Simulation summary

With DFT-PBEsol, we obtain for CrN (I4/mmm) (-3% uniaxial strain along [100], other dimensions held) a mean distance to the nearest neighbour of 2.009 Å, a shortest distance from Cr to its first shell of neighbours of 2.009 Å and a longest distance from Cr to its first shell of neighbours of 2.029 Å.
With DFT-r2SCAN, we obtain for ordered In0.4Al0.6P (R3m) (on the lattice of Ga2Al3P5) a mean distance to the nearest neighbour of 2.324 Å and a mean distance from the In site to its 4 nearest neighbours of 2.437 Å.
Calculations on α-cadmium indium selenide (on the lattice of MgIn2Se4) with DFT-PBEsol yield a mean distance to the nearest neighbour of 2.608 Å and a mean distance from the Cd site to its 4 nearest neighbours of 2.631 Å.
Calculations on In3AlSbP2As (Ima2) (+2% biaxial strain in the (001) plane, other dimensions held) with DFT-HSE06 yield a mean distance to the nearest neighbour of 2.578 Å, a shortest distance from Al to its first shell of neighbours of 2.476 Å and a longest distance from Al to its first shell of neighbours of 2.666 Å.
With DFT-r2SCAN, we obtain for AlCoSe3 (Cmc2_1) (on the lattice of FeCoSe3) a mean distance to the nearest neighbour of 2.349 Å and a mean distance from the Al site to its 6 nearest neighbours of 2.424 Å.
Calculations on manganous carbonate (MnCO3) (P2/c) (spins up-up-down) with DFT-PBEsol yield a mean distance to the nearest neighbour of 1.461 Å.
With DFT-r2SCAN, we obtain for Ca6Cd2N (Fm-3m) (+1% biaxial strain in the (111) plane, other dimensions held) a mean distance to the nearest neighbour of 2.672 Å, a shortest distance from Ca to its first shell of neighbours of 2.411 Å and a longest distance from Ca to its first shell of neighbours of 2.411 Å.
With DFT-HSE06, we obtain for wurtzite aluminium nitride (P6_3mc) (+4.5% shear strain between [1-100] and [11-20]) a mean distance to the nearest neighbour of 1.878 Å, a shortest distance from N to its first shell of neighbours of 1.878 Å and a longest distance from N to its first shell of neighbours of 1.898 Å.
With DFT-r2SCAN, we obtain for B11 TiCu (+1.5% shear strain between [110] and [001]) a mean distance to the nearest neighbour of 2.560 Å, a shortest distance from Ti to its first shell of neighbours of 2.603 Å and a longest distance from Ti to its first shell of neighbours of 3.147 Å.
Calculations on PbGe7SeTe7 (Cm) (-4.5% uniaxial strain along [100], other dimensions held) with DFT-r2SCAN yield a mean distance to the nearest neighbour of 2.778 Å, a shortest distance from Pb to its first shell of neighbours of 3.066 Å and a longest distance from Pb to its first shell of neighbours of 3.281 Å.
Calculations on VReFe4 (F-43m) (+2% biaxial strain in the (001) plane, other dimensions held) with DFT-PBEsol yield a mean distance to the nearest neighbour of 2.434 Å, a shortest distance from Re to its first shell of neighbours of 2.696 Å and a longest distance from Re to its first shell of neighbours of 2.840 Å.
With DFT-r2SCAN, we obtain for YZn2O6 (P-31m) (on the lattice of YMn2O6) a mean distance to the nearest neighbour of 1.950 Å and a mean distance from the Zn site to its 6 nearest neighbours of 1.912 Å.
With DFT-r2SCAN, we obtain for SrNiSeO6 (P312) (on the lattice of SrNiTeO6) a mean distance to the nearest neighbour of 1.916 Å and a mean distance from the Se site to its 6 nearest neighbours of 1.824 Å.
Calculations on β-elemental tin (I4_1/amd) (+2.25% shear strain between [110] and [001]) with DFT-r2SCAN yield a mean distance to the nearest neighbour of 3.035 Å, a shortest distance from Sn to its first shell of neighbours of 3.035 Å and a longest distance from Sn to its first shell of neighbours of 3.216 Å.
Calculations on CrCo2CuN (P4/mmm) (on the lattice of CrCo2PdN) with DFT-PBEsol yield a mean distance to the nearest neighbour of 2.036 Å and a mean distance from the Cu site to its 12 nearest neighbours of 2.662 Å.
Calculations on CsBrF2 (P63/mmc) (on the lattice of CsIF2) with DFT-HSE06 yield a mean distance to the nearest neighbour of 2.255 Å and a mean distance from the Br site to its 2 nearest neighbours of 1.968 Å.
Calculations on Ta9Ir (C2/m) (on the lattice of V9Ir) with DFT-PBEsol yield a mean distance to the nearest neighbour of 2.535 Å and a mean distance from the Ta site to its first shell of neighbours of 2.695 Å.
Calculations on silver sesquioxide (Ag2O3) (Fdd2) (+1.12% shear strain between [010] and [001]) with DFT-HSE06 yield a mean distance to the nearest neighbour of 1.960 Å, a shortest distance from Ag to its first shell of neighbours of 1.938 Å and a longest distance from Ag to its first shell of neighbours of 2.042 Å.
Calculations on RuCo3GeSi3 (R3) (-3% biaxial strain in the (0001) plane, other dimensions held) with DFT-PBEsol yield a mean distance to the nearest neighbour of 2.292 Å, a shortest distance from Co to its first shell of neighbours of 2.280 Å and a longest distance from Co to its first shell of neighbours of 2.827 Å.
Calculations on HfNiAl (P-62m) (-3.6% uniaxial strain along [1-100], other dimensions held) with DFT-r2SCAN yield a mean distance to the nearest neighbour of 2.502 Å, a shortest distance from Hf to its first shell of neighbours of 2.629 Å and a longest distance from Hf to its first shell of neighbours of 2.966 Å.
With DFT-r2SCAN, we obtain for In5GaAs6 (P3m1) (on the lattice of In5GaP6) a mean distance to the nearest neighbour of 2.508 Å and a mean distance from the As site to its 4 nearest neighbours of 2.527 Å.
With DFT-r2SCAN, we obtain for Ni5Co2SiGe3 (P3m1) (+3.6% shear strain between [1-100] and [11-20]) a mean distance to the nearest neighbour of 2.312 Å, a shortest distance from Co to its first shell of neighbours of 2.245 Å and a longest distance from Co to its first shell of neighbours of 2.678 Å.
With DFT-r2SCAN, we obtain for YScCO (P6_3mc) (on the lattice of YAlCO) a mean distance to the nearest neighbour of 2.059 Å and a mean distance from the Sc site to its first shell of neighbours of 1.953 Å.
Calculations on Zr2CrAg (P4/mmm) (+2% biaxial strain in the (001) plane, other dimensions held) with DFT-r2SCAN yield a mean distance to the nearest neighbour of 2.864 Å, a shortest distance from Cr to its first shell of neighbours of 2.789 Å and a longest distance from Cr to its first shell of neighbours of 2.789 Å.
Calculations on W3VMn8 (P3m1) (+2.4% biaxial strain in the (0001) plane, other dimensions held) with DFT-r2SCAN yield a mean distance to the nearest neighbour of 2.454 Å, a shortest distance from Mn to its first shell of neighbours of 2.281 Å and a longest distance from Mn to its first shell of neighbours of 2.790 Å.
Calculations on SnBi2ZrO6 (R3) (+3% shear strain between [0001] and [1-100]) with DFT-HSE06 yield a mean distance to the nearest neighbour of 2.150 Å, a shortest distance from Sn to its first shell of neighbours of 2.303 Å and a longest distance from Sn to its first shell of neighbours of 2.675 Å.
With DFT-PBEsol, we obtain for LiKPb2Cl6 (R3) (on the lattice of LiAgPb2Cl6) a mean distance to the nearest neighbour of 2.594 Å and a mean distance from the K site to its 6 nearest neighbours of 2.933 Å.
Calculations on Ba3CaGe2O9 (P-3m1) (on the lattice of Ba3CaSn2O9) with DFT-r2SCAN yield a mean distance to the nearest neighbour of 2.153 Å and a mean distance from the Ge site to its 6 nearest neighbours of 1.999 Å.
With DFT-HSE06, we obtain for nickel tungsten oxide (NiWO4) (P2/c) (+4.5% uniaxial strain along [010], other dimensions held) a mean distance to the nearest neighbour of 1.877 Å, a shortest distance from O to its first shell of neighbours of 1.802 Å and a longest distance from O to its first shell of neighbours of 2.193 Å.
Calculations on Cu2CoSn (F-43m) (on the lattice of Au2CoSn) with DFT-r2SCAN yield a mean distance to the nearest neighbour of 2.839 Å and a mean distance from the Cu site to its 8 nearest neighbours of 2.839 Å.
Calculations on NaAuSe (P6_3/mmc) (on the lattice of NaAuTe) with DFT-PBEsol yield a mean distance to the nearest neighbour of 2.926 Å and a mean distance from the Se site to its 3 nearest neighbours of 2.685 Å.
With r²SCAN+rVV10, we obtain for InGaSSe2 (P3m1) (on the lattice of InSbSSe2) a mean distance to the nearest neighbour of 2.643 Å and a mean distance from the Ga site to its 6 nearest neighbours of 2.688 Å.